A Ga atom (bonded to 3 N at 1.87 to 1.89 Å and 1 H at 1.95 Å; bonded to the added H; 3.4 Å into the GaN from the interface at the N face (000-1) of GaN) at interstitial H (charge +1; 5.4 Å into the GaN from the interface at the N face (000-1) of GaN) in a stack of Al2SiO5 on GaN(0001) was studied in HSE06 ΔSCF (remark: atoms' shifts narrowly missed their lab check; one small model of the interface), where its Ga 2p XPS peak shift towards higher binding energy from the mean peak position inside defect-free GaN equals 1.32 eV.

An O atom (in C5HF6O2; bonded to C, and to Cu of the surface; one of 2 alike) of reacted hexafluoroacetylacetone (enol) (split into C5HF6O2 (on Cu) and H (on O)) on clean (111) surface of Cu₂O (coverage 0.81 per nm²) was studied in r²SCAN ΔSCF on r²SCAN+rVV10 geometries (remark: not checked against measurements; another termination may be more stable; the surface is metastable, as it has a lower form; includes a rearrangement of the slab; other products may be lower; less sure, as electrons probably drifted into a level that the hole pulls down), where its O 1s chemical shift relative to O bonded to C in gas-phase Hhfac equals -1.55 eV and its final-state (screening) contribution to the O 1s core-level binding-energy shift relative to O bonded to C in gaseous Hhfac equals -2.08 eV.

Within r²SCAN+rVV10, a 6-atom Re cluster on θ-TaN(0001) terminated by one monolayer of NH in the next N positions (lowest form found, unreacted with the surface) (remark: this method missed its lab check; a lower flat form between the capping groups may have been missed; rests on an intact structure that is metastable against reacting with the surface; the program warned about an electronic state; the slab's magnetism may be an artefact; a cluster changed between flat and heaped in this method; an idealized termination) is found to have an island binding energy per atom with respect to well-separated adatoms (> 0 if bound) of 1.58 eV, a detachment energy of one atom to an isolated adatom of 2.78 eV, an energy per atom above the bulk-metal reference of 3.12 eV, an E_b = (E_slab + n E_atom − E_cluster/slab)/n of 4.84 eV, a binding energy relative to separate adsorbed clusters of 4 and 2 atoms (positive if bound) of 3.60 eV and a binding energy relative to separate adsorbed clusters of 3 and 3 atoms (positive if bound) of 1.55 eV.

Within r²SCAN+rVV10, the reaction Si-C + CH3OH → Si-OCH3 + H-C of one molecule with one Si-C bond in carbon-bridged OSG (SiCOH) with bridging CH₂:O = 1:3 (model Si₃₂C₁₆O₄₈H₃₂) (at one 1.86 Å bond picked for a low transition state, with the attacked Si bonded to 3 O and 1 C, and the leaving C to 2 H and 2 Si at angles of 108°, 111° and 114° to the bond, in the product) (remark: the glass is a bond-switching model) is found to have a separation between the Si under attack and the departing C of 3.44 Å, a r(Si_attacked–O_molecule) of 1.62 Å, an internuclear distance r from the transferred H to the O of the attacking molecule of 2.28 Å and a distance between the leaving-group carbon and the transferring hydrogen of 1.08 Å.

An O atom (bonded to H and Si, and to Ir of the surface; donating an H bond to O) of intact adsorbed SiMe3(OH) on Ir(111)-(2×2) with 0.25 ML of O in fcc sites (coverage 0.98 per nm²) was studied in r²SCAN+rVV10, where its interatomic distance between bonded O and H atoms equals 0.97 Å, its interatomic distance between bonded O and Si atoms equals 1.71 Å, its r(O_ads–Ir_surf) equals 2.20 Å, its H···A contact length of the donated hydrogen bond (A = O) equals 2.09 Å and its perpendicular height above the outermost heavy atom of the adsorbate-free substrate equals 1.0 Å.

As-site-doped AlAs (F-43m) with 6.8×10²⁰ Te atoms per cm³ (3.12% of that sublattice) (periodic array of neutral dopants, at the undoped r2SCAN lattice, no spin-orbit coupling) was studied in LAK on r²SCAN geometries (remark: not checked against measurements), where its height of the Fermi level above the conduction band bottom equals 0.285 eV.

Within PBEsol on HSE06 geometries, the B_N-Mg_B associate in h-boron nitride (space group P6₃/mmc, hexagonal) (at the measured lattice, charge +2, spin 1/2, about Cs symmetry, nucleus: B with 3 N at 1.53 to 1.62 Å, part of the defect and with the most spin) is found to have a ¹¹B isotropic HFCC of 138 MHz, a ¹¹B anisotropic hyperfine constant b (A∥ = a + 2b) of 25.7 MHz and a net unpaired spin inside the atomic Voronoi polyhedron of 0.387 electrons.

Within HISS, the point defect Agᵢ in alpha-aluminum oxide (space group R3̄c, rhombohedral) (net spin 1 μB at charge +2 and 0 μB at charge +1) (remark: the same atoms are lower as another defect; such values missed their lab check) is found to have a luminescence band width at 0 K for capture of an electron by the defect with charge +2 of 0.82 eV and a FWHM at 0 K of the luminescence from hole capture by a centre of charge +1 of 0.74 eV.

Within RPBE//rev-vdW-DF2, splitting of CH₃N(C)CHCO* into co-products CH₃N(C)CH* and CO* on the (0001) face of cobalt (remark: not checked against measurements) is found to have a surface reaction energy ΔE, each adsorbate in its own cell of -0.03 eV.

A surface N atom (bonded to 3 Al, and to B of the adsorbate; level with the adsorbate-free surface's top heavy atom) beside reacted B2H6 (rearranged) on clean (101̄0) surface of AlN (coverage 1.08 per nm²) was studied in PBEsol ΔSCF on r²SCAN+rVV10 geometries (remark: its lab check passed, but had no case like this; other products may be lower), where its N 1s BE (vs. E_vac of the adsorbate-free surface, one-point calibration to experiment) equals 401.87 eV and its E_B(N 1s) − E_B(substrate N 1s) equals 0.51 eV.

A Ga atom (bonded to 4 O at 1.81 to 1.87 Å; 3.4 Å from the defect's centre; 0.2 Å into the amorphous In3GaZn2O8 from the interface) at an O vacancy with added NH (charge +3; spin moment 1 μB; 1.0 Å into the amorphous In3GaZn2O8 from the interface) in a stack of amorphous Al₂O₃/amorphous In₃GaZn₂O₈ heterostructure was studied in HSE06 ΔSCF (remark: atoms' shifts narrowly missed their lab check; one small model of the interface; the mean of any spin-split line; includes a wider rearrangement of the stack; atoms move off their sites), where its ΔBE (Ga 2p, same atom, with defect minus without) equals 0.70 eV.

Within HSE06-D3(BJ)//r²SCAN+rVV10 with a ωB97M-V cluster correction, the etch step (*O)Si(OH)3 + H2O(g) → *OH + Si(OH)4(g) (H2O breaking the last Si-O back bond, with a neighbouring group of the surface as the proton's relay; once the site has reacted with 2 H2O) on α-SiO₂ (quartz) (101̄0) with 7.6 vicinal Si–OH per nm² (1.31 nm² cell) (remark: r2SCAN+rVV10 missed its lab check on barriers) is found to have a barrier height ΔE‡ above the adsorbed pre-reaction complex of 2.08 eV, a ΔE‡ measured from the separated reactants of 1.32 eV and a reverse barrier from the adsorbed products of 1.57 eV.

Within HSE06-D3(BJ)//r²SCAN+rVV10, the reaction Ga(CH3)3(g) → Ga(CH3)2* + CH3* (dissociative adsorption; Ga(CH3)2 goes to the N atom and CH3 to the Ga atom) at two bonded surface atoms (bare Ga and bare N) on pristine GaN(101̄0) surface with −1.5% strain applied in the surface plane (1.28 nm² cell) (remark: not checked against measurements) is found to have an adsorption energy before reaction (negative if bound) of -1.88 eV and an E(product) − E(separated reactants) of -2.77 eV.

Within r²SCAN molecular dynamics, a knocked-on oxygen atom in hafnia (monoclinic baddeleyite structure, axes a < b < c, β = 99°, bonded to 3 Hf, 192-atom cell at 0 K, kicked along [-0.48 0.21 1], 46° from pointing at a bonded neighbour, on a line that passes 1.1 Å from the O atom 2.5 Å ahead) is found to have a maximum excursion d_max of the primary knock-on atom (PKA) following a recoil of 35.7 eV of 2.54 Å, a maximum excursion d_max of the primary knock-on atom (PKA) following a recoil of 42.8 eV of 4.48 Å, a maximum excursion d_max of the primary knock-on atom (PKA) following a recoil of 51.4 eV of 4.08 Å, a maximum excursion d_max of the primary knock-on atom (PKA) following a recoil of 61.6 eV of 5.74 Å and a maximum excursion d_max of the primary knock-on atom (PKA) following a recoil of 74 eV of 4.55 Å.

Within r²SCAN, diffusion of the pair of substitutional Ti and a vacancy on Si sites along the (112)[1-10] symmetric tilt grain boundary in C11b WSi2 (remark: not checked against measurements) is found to have a defect segregation energy with respect to bulk WSi₂ (negative = bound) of -2.14 eV.

the Si₂H₆* → SiH₃SiH₂* + H* step on Co/Si-terminated CoSi(100) carrying 1.3 preadsorbed N,N'-diisopropylacetamidinate (iPr-amd) ligands per nm² (1.56 nm² cell, iPr-amd: N,N'-diisopropylacetamidinate) was studied in rev-vdW-DF2 (remark: this method missed its lab check on clean surfaces' barriers), where its reverse activation barrier from the separately adsorbed products equals 1.12 eV and its apparent activation energy relative to the gas-phase reactant equals -1.77 eV.

Within r²SCAN, the Sb_Ge-Fᵢ associate in alpha-germanium (in its lowest form at each charge) is found to have a relaxation volume of the defect with charge 0 of 17.4 Å³, a rate of change of formation energy with (001) in-plane biaxial tensile strain at charge 0 of -101 meV/% and a slope of defect formation energy vs. axial tensile strain, uniaxial stress in the [110] direction, q = 0 of -50 meV/%.

Within HSE06 on r²SCAN geometries, an In atom (bonded to 6 O; 3.60 Å from the defect) at interstitial H (charge -1; as H on metal; nearest metals Zn at 1.6 Å, In at 2.0 Å, In at 2.7 Å, Ga at 3.1 Å and In at 3.4 Å) in amorphous In-Ga-Zn oxide (In:Ga:Zn = 3:1:1) (remark: such values missed their lab check, which had only other elements; a learned potential made the glass; usually not the lowest form at this charge) is found to have a ¹¹⁵In quadrupolar coupling constant C_Q of 133 MHz.

Within ωB97X-D3(BJ), gas-phase ligand exchange between Sc(CH₃)₂Cl and Al(CH₃)₃ to form Sc(CH₃)₃ and Al(CH₃)₂Cl is found to have a newly formed Sc–C bond distance in product 1 of 2.19 Å, a Mayer bond order between the newly bonded Sc and C atoms in the first product of 0.99, a Sc Hirshfeld charge (first product) of 0.80 e, an interatomic distance R(Al-Cl) of the newly created bond in the second product of 2.11 Å, an Al–Cl Mayer bond order in the second product (new bond) of 1.14 and a Hirshfeld charge of the aluminum atom in the second product of 0.58 e.

A Ga atom (bonded to 4 O; 3.22 Å from the defect) at an O vacancy (charge 0; the missing O was bonded to 3 Ga; nearest metals Ga at 1.3 Å, Ga at 1.4 Å, Ga at 3.0 Å, Ga at 3.2 Å and Ga at 3.5 Å) in amorphous Ga-Zn mixed oxide with a molar Ga-to-Zn ratio of 5:1 was studied in LAK on r²SCAN geometries (remark: such values missed their lab check; a learned potential made the glass; includes a lasting rearrangement of the glass), where its gallium-71 quadrupolar coupling C_Q equals 13.0 MHz.

MoBr₂* on Si-terminated Mo₃Si(110) precovered with 17.7 Si*/nm² (1.35 nm² cell) was studied in optB88-vdW//rev-vdW-DF2 (remark: the same calculation in rev-vdW-DF2 missed its lab check on clean surfaces; the surface itself rearranges; the search may have missed a lower arrangement of the layer), where its E_form (ref. Mo(s), HBr(g), H₂(g)) equals -2.52 eV and its ΔE_ads relative to the clean surface (positive = weaker adsorption) equals 0.06 eV.

Within r²SCAN+rVV10, the etch step PF3(g) → F (on 1 In) + PF2 (on 1 As) (PF3 breaking its P-F bond) on bare InAs(110) slab (1.57 nm² cell) (remark: charges from the smooth valence density) is found to have a total Bader charge Q of the gas-derived atoms in the adsorbed-product structure of -0.70 e.

an O vacancy with 2 H atoms added near the interface between SiO₂ and the polar faces of GaN (0.7 Å into the amorphous SiO2 from interface 1, the Ga face, (0001), of GaN against SiO2) was studied in HSE06 (remark: one site in one model; not checked against measurements), where its binding energy of 2 H relative to free atoms (positive = bound), in charge state +2 before and after equals 6.04 eV, its binding energy of 2 H relative to free atoms (positive = bound), in charge state +1 before and after equals 5.60 eV, its binding energy of 2 H relative to free atoms (positive = bound), in charge state 0 before and after equals 5.81 eV, its binding energy relative to 2 free H atoms (positive if bound), Fermi level at mid-gap of GaN equals 6.04 eV and its binding energy w.r.t. 2 gas-phase H atoms (positive when bound), Fermi level at the conduction band edge of GaN equals 5.81 eV.

Within r²SCAN on HSE06 geometries, Mg on Si's site next to Si on C's site in 4H-SiC (space group P63mc) (4H polytype, charge -1, spin 1/2, on the quasi-cubic site of C and the quasi-cubic site of Si, about C3v symmetry, nucleus: Si with 3 Si at 2.17 Å and 1 Mg at 2.40 Å, part of the defect and with the most spin) is found to have a net unpaired spin inside the atomic Voronoi polyhedron of 0.439 electrons.